{"formula": "aqueous-phase [HfF(OH)4(H2O)]−", "case": "singlet octahedral complex", "xc": "ωB97M-V/SMD//B3LYP-D4 with no outer waters", "IAO-derived charge on the hafnium atom [e]": 1.69, "IAO atomic charge of the fluorine ligand [e]": -0.64, "mean IAO partial charge on the OH ligands [e]": -0.55, "net charge on the water ligand from IAO population analysis [e]": 0.16, "highest IAO charge on any H atom [e]": 0.431}
{"formula": "[Hf(C2O4)2(H2O)4] dissolved in water", "case": "square antiprismatic, singlet, ligand bound by 4 carboxyl O; ligand, in any protonation state: oxalate", "xc": "ωB97M-V/SMD//B3LYP-D4 with no outer waters", "IAO-derived charge on the hafnium atom [e]": 1.79, "mean intrinsic atomic orbital charge per oxalate ligand [e]": -1.33, "average H2O ligand charge (IAO) [e]": 0.22, "highest IAO charge on any H atom [e]": 0.446}
{"formula": "aqueous-phase [Hf(C6H4O2)(OH)3(H2O)]−", "case": "distorted octahedral, singlet, ligand bound by 2 phenolic O; ligand, in any protonation state: catecholate", "xc": "ωB97M-V/SMD//B3LYP-D4 with no outer waters", "IAO-derived charge on the hafnium atom [e]": 1.68, "intrinsic atomic orbital charge on the catecholate ligand [e]": -1.29, "mean IAO partial charge on the OH ligands [e]": -0.52, "net charge on the water ligand from IAO population analysis [e]": 0.16, "highest IAO charge on any H atom [e]": 0.433}
{"formula": "aqueous-phase [HfF2(OH)3(H2O)]−", "case": "singlet octahedral complex", "xc": "ωB97M-V/SMD//B3LYP-D4 with no outer waters", "IAO-derived charge on the hafnium atom [e]": 1.73, "mean IAO partial charge on the F ligands [e]": -0.64, "net charge on the water ligand from IAO population analysis [e]": 0.16, "mean IAO partial charge on the OH ligands [e]": -0.54, "highest IAO charge on any H atom [e]": 0.432}
{"formula": "[Hf(C6H5O7)(OH)3]²⁻(aq)", "case": "distorted octahedral, singlet, ligand bound by 1 alcohol OH and 2 carboxyl O, protonated at coordinated alcohol O; ligand, in any protonation state: citrate", "xc": "ωB97M-V/SMD//B3LYP-D4 with no outer waters", "IAO-derived charge on the hafnium atom [e]": 1.69, "intrinsic atomic orbital charge on the citrate ligand [e]": -2.21, "mean IAO partial charge on the OH ligands [e]": -0.49, "highest IAO charge on any H atom [e]": 0.395}
{"formula": "aqueous [HfF(OH)5]²⁻", "case": "octahedral, singlet", "xc": "ωB97M-V/SMD//B3LYP-D4 with no outer waters", "IAO-derived charge on the hafnium atom [e]": 1.66, "IAO atomic charge of the fluorine ligand [e]": -0.65, "mean IAO partial charge on the OH ligands [e]": -0.60, "highest IAO charge on any H atom [e]": 0.376}